Simulation summary

We ran RPBE//rev-vdW-DF2 on the reaction Ti(CH3)2Cp2* → Ti(CH3)2(Cp)* + (Cp)* on Si-terminated C49-TiSi2(021) (axes a < c < b) (remark: this method puts whole depositions too far uphill) and found that its reaction energy at infinite separation of the adsorbed species is 0.50 eV.